Simulation summary

optB88-vdW//rev-vdW-DF2 run on SiH2I2 adsorbed on Si-terminated MnP-type RhSi(011) (axes b < a < c) (remark: the same calculation in rev-vdW-DF2 missed its lab check on binding energies; some starts fell apart, so it may be short-lived) finished: harmonic free energy of adsorption at 10 Pa (200 °C) = 0.45 eV, harmonic free energy of adsorption at 10 Pa (300 °C) = 0.70 eV, harmonic free energy of adsorption at 10 Pa (400 °C) = 0.96 eV
r2SCAN ΔSCF on r2SCAN+rVV10 geometries run on (-111)-oriented monoclinic HfO2 after surface hydroxylation (2.3 × 10¹⁴ terminal and 2.3 × 10¹⁴ bridging OH groups/cm²), N atom (bonded to 2 C and Hf, and to Hf of the surface; one of 2 alike) of intact adsorbed Hf(NEtMe)4, at a coverage of 0.76/nm² (remark: its lab check passed, but had no case like this) finished: core-level N 1s binding energy (from the vacuum level of the adsorbate-free surface, calibrated to one measured line) = 402.59 eV
rev-vdW-DF2//r2SCAN+rVV10 run on amorphous Al2O3 with 7.2 OH per nm², (diethylamino)trimethylsilane adsorbed, 1.11 nm² cell (remark: not checked against measurements; one patch of a glass that a learned potential made; the slab has a lower form) finished: molecular adsorption energy (negative if bound) = -1.00 eV
r²SCAN run on osmium (Os) (P6_3/mmc, #194), Zr replacing Os at the I2 fault, (0001) plane, finished: Bader charge of Zr (on the site nearest the fault plane) = 1.68 e, distance from Zr to its nearest atom (on the site nearest the fault plane) = 2.772 Å, Bader charge of Zr (far from the fault) = 1.65 e, distance from Zr to its nearest atom (far from the fault) = 2.737 Å, relaxation volume (far from the fault) = 6.0 Å³